{"compound": "Li2LaMg", "space_group": "Cmcm", "method": "r²SCAN", "calculated VBM–CBM gap [eV]": 0.00}
{"compound": "Cd2IBr3", "space_group": "Pm", "method": "HSE06+D3", "calculated VBM–CBM gap [eV]": 3.39}
{"compound": "Th3V2N6", "space_group": "I4/mmm", "method": "r²SCAN", "calculated VBM–CBM gap [eV]": 0.00}
{"compound": "K3AuSe2", "space_group": "R-3c", "method": "r²SCAN+rVV10", "calculated VBM–CBM gap [eV]": 2.53}
{"compound": "Tl4BS3I", "space_group": "Cc", "method": "r²SCAN", "calculated VBM–CBM gap [eV]": 1.99}
{"compound": "HgPdCl6", "space_group": "P-31c", "method": "HSE", "calculated VBM–CBM gap [eV]": 1.78}
{"compound": "CaZnSi", "space_group": "F-43m", "method": "HSE", "calculated VBM–CBM gap [eV]": 0.00}
{"compound": "SeO2 (selenious anhydride)", "space_group": "Ama2", "method": "r²SCAN+D4", "calculated VBM–CBM gap [eV]": 3.93}
{"compound": "Na2SrPb2Te4", "space_group": "R-3m", "method": "HSE", "calculated VBM–CBM gap [eV]": 2.10}
{"compound": "In2Te3 (indium sesquitelluride)", "space_group": "Cc", "method": "r²SCAN+rVV10", "calculated VBM–CBM gap [eV]": 0.87, "expt.": "In2Te3 (F-43m): band gap 1.04 eV (298 K, indirect)"}
{"compound": "Hf3Re", "space_group": "Immm", "method": "GGA-PBEsol", "calculated VBM–CBM gap [eV]": 0.00}
{"compound": "Ba2TiWS6", "space_group": "P-3m1", "method": "r²SCAN+rVV10", "calculated VBM–CBM gap [eV]": 0.00}
{"compound": "Cr2Se3 (chromium sesquiselenide)", "space_group": "R-3c", "method": "HSE", "calculated VBM–CBM gap [eV]": 0.49}
{"compound": "Si2ON2 (disilicon dinitride oxide)", "space_group": "Pbcn", "method": "r²SCAN", "calculated VBM–CBM gap [eV]": 5.71}
{"compound": "Ba2CaBr6", "space_group": "Immm", "method": "HSE", "calculated VBM–CBM gap [eV]": 5.40}
{"compound": "Li2CrO4 (dilithium chromate)", "space_group": "Cmcm", "method": "HSE", "calculated VBM–CBM gap [eV]": 3.88}